DFT results

monoclinic zirconium oxide
functional: vdW-DF-cx
mean electron effective mass: 1.40 electron masses

monoclinic NaCu7O4 in C2/m, shear strain of +1.5% between the [010] and [001] directions
functional: DFT-PBE
mean electron effective mass: 1.43 electron masses

cubic Cs2TaNbO6 in Fm-3m
functional: revTPSS
mean electron effective mass: 0.40 electron masses

monoclinic ScInGaN3 in C2/c
functional: DFT-PBE
mean electron effective mass: 0.18 electron masses

CdI2, sheet
functional: DFT-PBEsol
mean electron effective mass: 0.45 electron masses

orthorhombic GeSc2Se2Te2 in Imm2, uniaxial [001] strain of -1.2%
functional: DFT-PBE
mean electron effective mass: 0.45 electron masses

monoclinic GeSi3O8 in C2/m, biaxial ε∥ = -1%, (010) plane
functional: DFT-r2SCAN
mean electron effective mass: 0.48 electron masses

monoclinic HfSnTe2Se2 in C2
functional: GLLB-SC
mean electron effective mass: 0.52 electron masses

rhombohedral trizinc tellurate in R3
functional: DFT-r2SCAN
mean electron effective mass: 0.26 electron masses

hexagonal AlB5N6 in P-62m
functional: r2SCAN+D3(BJ)
remark: doubtful
mean electron effective mass: 0.77 electron masses

hexagonal WMo3O8 in P-6m2, uniaxial [1-100] strain of +2%
functional: DFT (LDA)
mean electron effective mass: 0.64 electron masses

monoclinic MgCd3ZnTe5 in Cm
functional: DFT-PBEsol
mean electron effective mass: 0.09 electron masses

Sr2AlTaO6 in P4/mmm, +1% biaxial strain in the (001) plane
functional: SCAN
remark: doubtful
mean electron effective mass: 0.44 electron masses

InGaAl2N4 in P-42m, -0.8% uniaxial strain along [001]
functional: DFT-PBEsol
mean electron effective mass: 0.21 electron masses

GeBiSbS4 in Cm
functional: optB88-vdW
mean electron effective mass: 0.39 electron masses

TiO2 in Fm-3m, on the lattice of HfO2
functional: DFT-r2SCAN
mean electron effective mass: 1.03 electron masses
experiment: unstrained TiO2 (anatase, I41/amd): electron mass = 1 m_e (smallest effective mass, slightly oxygen-deficient)

tetragonal YScInN3 in I4mm
functional: optB86b-vdW
remark: doubtful
mean electron effective mass: 0.29 electron masses

rhombohedral Ga6AlP2As5 in R3m, uniaxial [0001] strain of -2%
functional: DFT-r2SCAN
mean electron effective mass: 0.13 electron masses

tetragonal Pb2HfTiO6 in I4mm, biaxial ε∥ = +1%, (100) plane
functional: RPBE
remark: doubtful
mean electron effective mass: 0.94 electron masses

monoclinic InGa2N3 in Cm, uniaxial [010] strain of -3%
functional: PW91
mean electron effective mass: 0.07 electron masses

monoclinic Ge3Sn3N8 in Pm, uniaxial [001] strain of -2%
functional: DFT-PBE
mean electron effective mass: 0.15 electron masses

monoclinic SnSi5Ge6 in Pm, uniaxial [100] strain of -0.8%
functional: GFN1-xTB (tight binding)
remark: doubtful
mean electron effective mass: 0.32 electron masses

GeSi7C8 in P3m1
functional: DFT-PBE
mean electron effective mass: 0.36 electron masses

orthorhombic BaTeF6 in Fdd2
functional: DFT-r2SCAN
mean electron effective mass: 3.73 electron masses